tetragonal MgGeSi$_2$N$_4$ in #82 by PET-OMat-S (machine-learned potential) (remark: without LO-TO splitting) -> ω$_{max}$(Γ) 870 1/cm
orthorhombic NbTi$_3$Si$_2$ in #63 by HSE12s -> calculated E$_g$ 0.00 eV